Computed values

Formula & Symmetry & Case & Functional & Remark & Result & experiment \\
\hline
TaNi$_{2}$Al$_{3}$ intermetallic & P4/mmm & (110)-oriented surface, 6.1 Å thick & DFT-PBEsol & - & average DOS within approximately ±0.2 eV of the Fermi level 0.663 states/eV per atom & - \\
SrIrRh$_{2}$Ga$_{4}$ intermetallic & R$\bar{3}$m & - & DFT-PBEsol & - & formation energy from the elements -0.6 eV atom⁻¹ & - \\
Fr2AgAuCl6 & I4/mmm & neutral Ag interstitial, 30-atom cell & DFT-r2SCAN & - & max. displacement of host atoms 0.481 Å & - \\
ferroelectric orthorhombic ZrO$_{2}$ & - & $\mathrm{Y_{Zr}}$, substitution level 1/8 & DD-RSH-CAM & - & theoretical largest spacing between adjacent energy levels near the Fermi level 3.574 eV; theoretical E$_{LUMO}$ − E$_{HOMO}$ 2.678 eV; net magnetic moment of the simulation cell (spin only) 1 Bohr magnetons; maximum site-projected spin moment 0.542 Bohr magnetons & undoped ZrO2 (phase not stated): band gap = 5.8 eV (indirect) \\
titanium vanadium antimonide (TiV$_{5}$Sb$_{2}$) & P$\bar{4}$m2 & neutral vanadium antisite on the titanium site, 32-atom supercell, referenced to the pure elements & DFT-PBEsol & - & defect formation enthalpy ΔH$_{f}$ 0.1 eV & - \\
BaPdCuSb2 & P4/nmm & - & r²SCAN+SOC & - & formation energy from the elements -0.7 eV atom⁻¹ & - \\
Sn$_{2}$Si$_{5}$C$_{6}$Ge & R3m & $\mathrm{B_{C}}$ (site 4 of 6), substitution level 1/18 & DFT (LDA) & - & average DOS within approximately ±0.4 eV of the Fermi level 0.064 states/eV per atom & - \\
TiSi2-type RuAl$_{2}$ & - & (010)-oriented surface, 8.0 Å thick & DFT (LDA) & doubtful: it includes the strain energy of another functional's geometry & γ$_{surf}$ 2.7 J/m² & - \\
ZrTiCu intermetallic & P4/nmm & - & DFT-PBEsol & - & single-crystal elastic constant C33 169.8 GPa; single-crystal elastic constant C44 59.88 GPa; Poisson's ratio (Hill) 0.337; polycrystalline longitudinal elastic wave velocity v$_{l}$ 5.264 km s⁻¹; aggregate shear-wave velocity V$_{S}$ 2.613 km s⁻¹; Debye characteristic temperature from elastic data 341.9 K & - \\
Fe3In & P63/mmc & (0001) surface, 8.4 Å film & WC & doubtful: it includes the strain energy of another functional's geometry & γ$_{surf}$ 2.2 J/m² & - \\
Ru5Pt3 & Cmm2 & neutral Pt vacancy (site 2 of 2), 32-atom cell, Ru-rich & DFT-PBEsol & - & defect formation enthalpy ΔH$_{f}$ 2.0 eV & - \\
Al2B3As3Sb2 & Imm2 & (010) surface, 5.6 Å film & DFT-r2SCAN & doubtful: the cells may differ in a second way, such as a distortion that only some of them made, so their differences needn't come from the stated change & work function 4.7 eV & - \\
potassium nickel oxide (K$_{2}$NiO$_{2}$) & - & (110)-oriented slab, thickness ≈ 11 Å, Mn substituted for the outermost Ni & DFT-HSE06 & - & theoretical band gap 2.1 eV & - \\
indium arsenide (InAs) & - & $\mathrm{Pt_{In}}$, substitution level 1/16 & DFT-r2SCAN & doubtful: the moment doesn't fit the electron count, so bands are partly filled on this k-mesh & theoretical E$_{LUMO}$ − E$_{HOMO}$ 0.000 eV & - \\
Heusler TaNi$_{2}$Ga & - & - & SevenNet-l3i5 (machine-learned potential) & - & formation energy from the elements -0.4 eV atom⁻¹ & - \\
ordered Cd$_{0.5}$Zn$_{0.5}$O & Pna2$_{1}$ & (010)-oriented surface, 3.4 Å thick & DFT (LDA) & - & ionization potential 6.5 eV & - \\
barium strontium oxide (BaSr$_{2}$O$_{3}$) & Immm & (100)-oriented surface, 5.5 Å thick & DFT-HSE06 & - & conduction band minimum below the vacuum level 1.4 eV & - \\
Ca$_{3}$La$_{3}$Pd$_{4}$ intermetallic & C2 & $\mathrm{Va_{La}}^{×}$ (site 1 of 2), 30-site supercell & DFT-PBEsol & - & average DOS within approximately ±0.4 eV of the Fermi level 0.659 states/eV per atom & - \\
spinel Mg$_{2}$VO$_{4}$ & - & $\mathrm{Br_{O}}$, substitution level 1/16 & DFT-HSE06 & - & average DOS within approximately ±0.4 eV of the Fermi level 0.000 states/eV per atom; net magnetic moment of the simulation cell (spin only) 5 Bohr magnetons; maximum site-projected spin moment 1.534 Bohr magnetons & - \\
In$_{5}$Ga$_{3}$P$_{3}$As$_{5}$ & Pmm2 & $\mathrm{As_{In}}^{×}$ (next to 2 As and 2 P), 32-atom supercell, referenced to the pure elements & DFT-PBEsol & - & defect formation enthalpy ΔH$_{f}$ 1.7 eV & - \\
Cu$_{2}$SiSe$_{2}$S & Cmc2$_{1}$ & - & DFT-HSE06 & - & ρ 4.821 g cm⁻³; average distance from each atom to its closest neighbor 2.249 Å; a 11.52 Å; b-axis lattice constant 6.636 Å; length of lattice vector c 6.222 Å; mean nearest-neighbour (NN) distance of sulfur for a coordination number of 4 2.275 Å & - \\
tantalum chromium aluminum carbide (TaCr$_{3}$Al$_{2}$C$_{2}$) & P3m1 & $\mathrm{Va_{C}}^{×}$ (next to 3 Cr and 3 Ta), 32-site supercell & DFT-HSE06 & - & average DOS within approximately ±0.4 eV of the Fermi level 0.334 states/eV per atom & - \\
Au$_{4}$Zn intermetallic & R$\bar{3}$m & (10$\bar{1}$1)-oriented surface, 10.0 Å thick & HSE12s & - & average DOS within approximately ±0.2 eV of the Fermi level 0.298 states/eV per atom & - \\
WPt$_{5}$ intermetallic & Cmmm & $\mathrm{Va_{Pt}}^{×}$ (site 1 of 3), 36-atom supercell, Pt-rich conditions & DFT-HSE06 & doubtful: it includes the strain energy of another functional's geometry & defect formation enthalpy ΔH$_{f}$ 1.0 eV & - \\
Cu$_{2}$TeCl$_{6}$ & R$\bar{3}$ & 2D sheet, thickness 1 layer & mBEEF & - & ionization potential 6.2 eV & - \\
RhIn2 & Fm-3m & - & PET-MAD-S 1.6 (machine-learned potential) & - & average volume per atom 21 Å³ per atom & - \\
LaYBiSc$_{3}$O$_{9}$ & Cm & - & DFT-r2SCAN & - & formation energy referenced to the Cm phases of LaY$_{2}$Sc$_{3}$O$_{9}$ and LaBi$_{2}$Sc$_{3}$O$_{9}$ -2.044 meV per atom & - \\
SrSnF6 & Fm-3m & (001) surface, 4.4 Å film & DFT-PBEsol & - & γ$_{surf}$ 0.3 J/m² & - \\
tantalum vanadium iron phosphide (TaV$_{3}$Fe$_{4}$P$_{4}$) & Pm & - & DFT-PBEsol & - & average volume per atom 12 Å³ per atom & - \\
strontium calcium zinc silicide (SrCaZn$_{2}$Si$_{2}$) & P$\bar{3}$m1 & $\mathrm{Si_{i}}^{×}$, 24-atom supercell, referenced to the pure elements & OFR2 & doubtful: it includes the strain energy of another functional's geometry & defect formation enthalpy ΔH$_{f}$ 2.0 eV & - \\
rubidium gallium phosphide (RbGaP) & C2/m & - & DFT-r2SCAN & - & m$_{h}$* (harmonic average over directions) 0.430 m₀ & - \\
palladium nickel indium antimonide (PdNi$_{2}$InSb) & P3m1 & (11$\bar{2}$0)-oriented surface, 4.2 Å thick & PBEsol+DMFT & - & largest screened d-shell local moment in the paramagnetic phase 0.146 Bohr magnetons; instantaneous d-shell moment (maximum over sites) 0.988 Bohr magnetons; ratio of the quasiparticle effective mass to the band mass 1.433 & - \\